Calculated properties

MnAu2Ga in Fm-3m, +2.4% uniaxial strain along [110] by PBEsol+DMFT => largest local d moment surviving at long times in the paramagnet 3.793 μB, largest instantaneous d-shell moment m<sub>inst</sub> 3.888 μB
BeHg<sub>3</sub>S<sub>4</sub> in No. 121 by hybrid DFT (HSE06) => lattice parameter a 5.651 angstrom, c 11.19 angstrom, mass density 6.870 g/cm3, mean nearest-neighbour distance 2.289 angstrom, shortest Hg–X distance (X in the first shell) 2.550 angstrom, maximum first-shell Hg–neighbour separation r<sub>max</sub> 2.577 angstrom
CaPdAlSi<sub>2</sub> in No. 119, (100)-plane biaxial strain: +3.6% by r²SCAN+SOC => mean density of states in a window of roughly ±0.2 eV centred on E<sub>F</sub> 0.204 states/eV per atom, energy difference ΔE with respect to the unstrained lattice 27.53 meV atom⁻¹, ⟨σ<sub>∥</sub>⟩ (tension positive) 6.689 GPa
ScAgCuIn in No. 216 by DFT (PBEsol) (remark: without LO-TO splitting) => highest optical phonon frequency at Γ 215 cm^-1
BaTiN2 in P4/nmm by DFT (LDA) => E<sub>f</sub> -1.9 eV atom⁻¹
Ca<sub>2</sub>AuZn<sub>3</sub> in No. 166 by DFT (PBEsol) => ρ(300 K) 14 micro-ohm cm
MoRh2Cu in Pmmm by HISS => average volume per atom 13 Å3/atom
InAl<sub>5</sub>N<sub>4</sub>P<sub>2</sub> in No. 146 by PET-OMat-S (machine-learned potential) => minimum optical phonon frequency ω<sub>min</sub> at the Γ point (imaginary modes negative) 119.4 cm^-1
ScIr<sub>2</sub>AuB<sub>2</sub> in No. 65 by MS0 => calculated band gap 0.0 eV
V<sub>2</sub>In in No. 139, +3% [001] uniaxial strain by DFT (PBEsol) => (ρλ)_ab 8.950 10⁻¹⁶ Ω m², ρλ along the c-axis 51.13 10⁻¹⁶ Ω m², energy difference ΔE with respect to the unstrained lattice 6.925 meV atom⁻¹, σ (uniaxial, tension positive) 4.616 GPa
PoS<sub>2</sub> in No. 2 by r²SCAN+D3(BJ) => lattice parameter a 3.908 angstrom, unit-cell parameter b 4.565 angstrom, c 5.024 angstrom, mass density 5.596 g/cm3, mean nearest-neighbour distance 2.319 angstrom, nearest-neighbor distance averaged over S atoms 2.089 angstrom
SrGa<sub>2</sub>S<sub>2</sub>Se<sub>2</sub> in No. 66 by hybrid DFT (HSE06) => calculated band gap 3.3 eV
ScAl<sub>5</sub>N<sub>6</sub> in No. 156 by r²SCANh => calculated band gap 4.2 eV
ScZrInGa in No. 99 by optB88-vdW (remark: doubtful) => mean Fermi velocity ⟨v<sub>F</sub>⟩ 2.490 10⁵ m/s
InAl2P2As in I-4m2 by hybrid DFT (HSE06) => calculated band gap 2.2 eV
CoPt<sub>3</sub>O<sub>6</sub> in No. 65, at p = 2 GPa by DFT (r2SCAN) (remark: not the ground state) => average volume per atom 11 Å3/atom
Ca<sub>2</sub>CdI<sub>5</sub>Br in No. 8 by HLE17 (remark: doubtful) => electron effective mass 0.59 m₀
Ba<sub>2</sub>SnGeO<sub>6</sub> in No. 4 by DFT (r2SCAN) => minimum optical phonon frequency ω<sub>min</sub> at the Γ point (imaginary modes negative) 41.63 cm^-1, average electronic part of the relative permittivity 3.262, isotropically averaged refractive index n(λ → ∞) 1.806
PtZn<sub>2</sub>Ga in No. 194 by PET-OMat-S (machine-learned potential) => minimum optical phonon frequency ω<sub>min</sub> at the Γ point (imaginary modes negative) 43.69 cm^-1
TaIrSi in No. 216 by rev-vdW-DF2 => E<sub>f</sub> -0.7 eV atom⁻¹
Au<sub>2</sub>CoSnS<sub>4</sub> in No. 121 by DFT (r2SCAN) => mass density 6.766 g/cm3, mean nearest-neighbour distance 2.272 angstrom, lattice parameter a 5.600 angstrom, c 10.95 angstrom, average Au-site bond length (4 nearest neighbors) 2.484 angstrom
Hf<sub>2</sub>TaN<sub>3</sub> in No. 71 by hybrid DFT (HSE06) => mean density of states in a window of roughly ±0.2 eV centred on E<sub>F</sub> 0.255 states/eV per atom
Hf2ZrGa3Al6 in Fmmm, +0.8% biaxial strain in the (001) plane by DFT (r2SCAN) => mean density of states in a window of roughly ±0.4 eV centred on E<sub>F</sub> 0.287 states/eV per atom, energy difference ΔE with respect to the unstrained lattice 2.030 meV atom⁻¹, ⟨σ<sub>∥</sub>⟩ (tension positive) 2.296 GPa
Al<sub>2</sub>B<sub>2</sub>PAs<sub>3</sub> in No. 8 by DFT (PBEsol) => harmonic mean of the directional hole effective masses 0.287 m₀, Voigt–Reuss–Hill shear modulus 61.11 GPa, Young's modulus E in the Hill approximation 151.8 GPa, largest normal-mode wavenumber at the simulation cell's Brillouin-zone center 632.0 cm^-1, Poisson's ratio from the Hill-averaged bulk and shear moduli 0.242, Vickers hardness predicted by an empirical model 9.227 GPa